According to B3LYP-D4/C-PCM, aqueous Sn-O scission with HBr as the etching species (Sn(OH)3-OSn(OH)3 cluster for SnO2) (with 3 extra waters treated explicitly, 1 mol L⁻¹ preassembled etchant, metal first coordinates the incoming group) (remark: this method missed its lab check; the metal has fewer neighbors than in many solids, so may react far more easily than its film; the metal may hold too few waters; ωB97M-V's barriers on metals are below measured ones; forms with a further bridge, which can be much lower, were left out) has a Gibbs energy rise at 25 °C (between the two points that set ωB97M-V's barrier) of 46.3 kJ/mol.